DFT results

At the MACE-MPA-0 (machine-learned potential) level, MnGe3S4 (Pmmm) (remark: not the ground state; without LO-TO splitting) shows an ω$_{max}$(Γ) of 240 1/cm.
At the MACE-MPA-0 (machine-learned potential) level, monoclinic Pt$_{2}$NiFe$_{9}$Mn$_{3}$ (Cm) (remark: without LO-TO splitting) shows an ω$_{max}$(Γ) of 209 1/cm.
At the MACE-MPA-0+D3(BJ) (machine-learned potential) level, orthorhombic As$_{2}$TeO$_{6}$ (Cmce) (remark: without LO-TO splitting) shows an ω$_{max}$(Γ) of 710 1/cm.
At the PBEsol level, InAl2As3 (Imm2) (-1% uniaxial strain along [001]) (remark: without LO-TO splitting) shows an ω$_{max}$(Γ) of 352 1/cm.
At the BEEF-vdW level, NpO2F2 (R-3m) (+3% uniaxial strain along [11-20], other dimensions held) (remark: without LO-TO splitting) shows an ω$_{max}$(Γ) of 969 1/cm.
According to MACE-MPA-0 (machine-learned potential), tetragonal Al$_{7}$Cu$_{2}$Co$_{5}$ (P4/mmm) (remark: without LO-TO splitting) has an ω$_{max}$(Γ) of 360 1/cm.
At the SevenNet-0 (machine-learned potential) level, cubic La$_{2}$CaO$_{4}$ (Fd$\bar{3}$m) (remark: without LO-TO splitting) shows an ω$_{max}$(Γ) of 455 1/cm.
At the PBEsol level, LiTaTe2 (P63/mmc) (remark: without LO-TO splitting) shows an ω$_{max}$(Γ) of 348 1/cm.
According to SevenNet-l3i5 (machine-learned potential), TiAu6Ag (C2/m) (remark: without LO-TO splitting) has an ω$_{max}$(Γ) of 175 1/cm.
According to PET-MAD-S 1.6 (machine-learned potential), ZnPb4SSe4 (I4/m) (remark: without LO-TO splitting) has an ω$_{max}$(Γ) of 204 1/cm.
At the rVV10 level, C₁₂H₁₆Cl₂AuN₄O₈ (P1̄) (remark: without LO-TO splitting) shows an ω$_{max}$(Γ) of 3349 1/cm.
At the PET-OMat-S (machine-learned potential) level, monoclinic Sn$_{2}$Co$_{3}$Pd$_{4}$ (C2/m) (remark: without LO-TO splitting) shows an ω$_{max}$(Γ) of 208 1/cm.
At the PET-OMat-S (machine-learned potential) level, tetragonal Ga$_{2}$Cr$_{2}$Y (I4/mmm) (remark: without LO-TO splitting) shows an ω$_{max}$(Γ) of 280 1/cm.
According to PBEsol, trigonal Na$_{2}$CsCl$_{3}$ (P$\bar{3}$m1) (remark: without LO-TO splitting) has an ω$_{max}$(Γ) of 211 1/cm.
At the MACE-MPA-0 (machine-learned potential) level, monoclinic CoScNa$_{2}$O$_{4}$ (P2/m) (remark: without LO-TO splitting) shows an ω$_{max}$(Γ) of 532 1/cm.
At the MACE-MPA-0 (machine-learned potential) level, cubic CuTa (Pm$\bar{3}$m) (remark: without LO-TO splitting) shows an ω$_{max}$(Γ) of 171 1/cm.